Calculated properties

amorphous InGaZnO4, O atom (bonded to 1 In and 3 Ga at 1.87 to 2.38 Å), melt-quench model no. 5, without defects; LAK on r2SCAN geometries (remark: such values missed their lab check; a learned potential made the glass); C_Q (e²qQ/h) of ¹⁷O 2.49 MHz